Simulation summary

The recoil ejection of SO from the surface of monolayer of MoS2, then modified (added O: 0.7 per nm²) (kick along the outward normal to the group SO as a whole, which has 3 S-Mo bonds to the surface and whose S lies 1.47 Å below the highest atom, 1.40 nm² cell at 0 K, one trajectory after a recoil of 4.398 eV) was studied in r²SCAN molecular dynamics, where its magnetization integrated over the atomic spheres of the SO at 14 fs equals 0.00 μ_B, its magnetization integrated over the atomic spheres of the SO at 34.02 fs equals 0.00 μ_B, its magnetization integrated over the atomic spheres of the SO at 91.02 fs equals 1.11 μ_B and its magnetization integrated over the atomic spheres of the SO at 151.01 fs equals 1.28 μ_B.